DFT results

At the DFT-LDA level, the wurtzite aluminum phosphide(11-20) surface (11.7 Å slab) (remark: doubtful: it includes the strain energy of another functional's geometry) shows a γ$_{surf}$ of 1.0 J/m^2.
According to DFT (PBEsol), the Al4 Ni3(001) surface (space group C2/m) (13.6 Å slab) has a γ$_{surf}$ of 1.6 J/m^2.
At the SevenNet-0 (machine-learned potential) level, the cesium hexafluorobismuthate(11-20) surface (space group R-3) (12.4 Å slab) shows a γ$_{surf}$ of 0.0 J/m^2.
At the DFT (PBEsol) level, the orthorhombic SrCuO$_2$(001) surface (3.9 Å slab) shows a γ$_{surf}$ of 0.9 J/m^2.
At the DFT (PBE) level, the hexagonal molybdenum phosphide(11-20) surface (8.0 Å slab) (remark: doubtful: it includes the strain energy of another functional's geometry) shows a γ$_{surf}$ of 2.5 J/m^2.
According to DFT (PBE), the hexagonal PtPb(11-20) surface (6.5 Å slab) (remark: doubtful: it includes the strain energy of another functional's geometry) has a γ$_{surf}$ of 0.8 J/m^2.
At the DFT (PBEsol) level, the rock-salt lead sulfide(110) surface (12.5 Å slab) shows a γ$_{surf}$ of 0.4 J/m^2.
At the rSCAN level, the ordered W$_{0.25}$Mo$_{0.75}$(0001) surface (space group R-3m) (4.5 Å slab) (remark: doubtful: it includes the strain energy of another functional's geometry) shows a γ$_{surf}$ of 3.2 J/m^2.
According to DFT (PBEsol), the Nb1 Si4 Ti1(110) surface (space group F222) (6.2 Å slab) has a γ$_{surf}$ of 2.7 J/m^2.
According to DFT (PBEsol), the Al4 Ni1(110) surface (space group I4/m) (13.0 Å slab) has a γ$_{surf}$ of 0.8 J/m^2.
According to DFT (PBE), the (11-20) surface of wurtzite GaP (space group P63mc) (3.8 Å film) (remark: doubtful: it includes the strain energy of another functional's geometry) has a γ$_{surf}$ of 0.6 J/m^2. When GaP (F-43m) is measured, the surface energy is 2 J/m² (single crystal, (111) face, indentation bend fracture).
According to DFT (PBE), the (11-20) surface of Hg2AsI (space group R3m) (4.5 Å film) (remark: doubtful: it includes the strain energy of another functional's geometry) has a γ$_{surf}$ of 0.1 J/m^2.
According to PET-OMAD-S (machine-learned potential), the (111) surface of Ca2Si (space group Fm-3m) (4.1 Å film) has a γ$_{surf}$ of 0.5 J/m^2.
At the DFT (PBEsol) level, the B1 Rb1 Se3(001) surface (space group P2$_1$/c) (11.9 Å slab) shows a γ$_{surf}$ of 0.3 J/m^2.
At the DFT-LDA level, the ordered CdS$_{0.75}$Se$_{0.25}$(010) surface (space group Cm) (8.5 Å slab) (remark: doubtful: it includes the strain energy of another functional's geometry) shows a γ$_{surf}$ of 0.4 J/m^2.
According to PET-OMat-S+D3(BJ) (machine-learned potential), the wurtzite zinc sulfide(10-10) surface (space group P6$_3$mc) (10.0 Å slab) has a γ$_{surf}$ of 0.6 J/m^2.
According to EAM (force field), the α-iron(111) surface (7.2 Å slab) has a γ$_{surf}$ of 1.9 J/m^2. In the lab, Fe (Im-3m) shows a mean surface energy of 1.95 J/m².
At the PW91 level, the S5 Ta2(010) surface (space group Pmmn) (7.3 Å slab) (remark: doubtful: it includes the strain energy of another functional's geometry) shows a γ$_{surf}$ of 0.5 J/m^2.
At the EAM (force field) level, the Ag1 Cu2 Ni1(10-10) surface (space group P-3m1) (9.2 Å slab) shows a γ$_{surf}$ of 1.2 J/m^2.
According to Buckingham (force field), the titanium dioxide(001) surface (space group Pnma) (13.5 Å slab) has a γ$_{surf}$ of 0.7 J/m^2. When TiO2 (rutile, P42/mnm) is measured, the mean surface energy is 2.2 J/m² (anhydrous surface).
At the WC level, the ordered Sc$_{0.5}$In$_{0.5}$N(010) surface (space group C2/m) (6.4 Å slab) (remark: doubtful: it includes the strain energy of another functional's geometry) shows a γ$_{surf}$ of 2.2 J/m^2.
At the r2SCAN meta-GGA level, the rock-salt silver chloride(001) surface (space group Fm-3m) (21.8 Å slab) shows a γ$_{surf}$ of 0.2 J/m^2.
According to r2SCAN+rVV10, the copper germanium selenide(010) surface (space group Cc) (17.9 Å slab) (remark: doubtful: it includes the strain energy of another functional's geometry) has a γ$_{surf}$ of 0.6 J/m^2.
At the revPBE level, the As2 Ca1 Pd2(100) surface (space group I4/mmm) (8.7 Å slab) (remark: doubtful: it includes the strain energy of another functional's geometry) shows a γ$_{surf}$ of 0.7 J/m^2.
At the DFT-LDA level, the ordered Hf$_{0.5}$Ti$_{0.5}$Si(010) surface (space group Pmc2$_1$) (15.4 Å slab) (remark: doubtful: it includes the strain energy of another functional's geometry) shows a γ$_{surf}$ of 2.8 J/m^2.
According to WC, the Ge2 Ni1 Pt1(100) surface (space group Pmn2$_1$) (7.2 Å slab) (remark: doubtful: it includes the strain energy of another functional's geometry) has a γ$_{surf}$ of 1.5 J/m^2.
According to rSCAN, the titanium orthosilicate(010) surface (space group Cmmm) (12.7 Å slab) (remark: doubtful: it includes the strain energy of another functional's geometry) has a γ$_{surf}$ of 1.2 J/m^2.
According to PET-OMat-S (machine-learned potential), the Ga2 In1 Sb3(100) surface (space group I-4m2) (4.4 Å slab) has a γ$_{surf}$ of 0.3 J/m^2.
According to AM05, the (010) surface of TaNbO5 (space group Cm) (3.8 Å film) (remark: doubtful: it includes the strain energy of another functional's geometry) has a γ$_{surf}$ of 0.6 J/m^2.
According to DFT (PBE), the (010) surface of InGa2As3 (space group Cmc21) (3.5 Å film) (remark: doubtful: it includes the strain energy of another functional's geometry) has a γ$_{surf}$ of 0.4 J/m^2.
According to SevenNet-l3i5 (machine-learned potential), the (010) surface of Ru2Pt (space group Immm) (9.6 Å film) has a γ$_{surf}$ of 2.7 J/m^2.
According to DFT (PBEsol), the Ga3 P1 Sb2(010) surface (space group Imm2) (6.3 Å slab) (remark: doubtful: it includes the strain energy of another functional's geometry) has a γ$_{surf}$ of 0.6 J/m^2.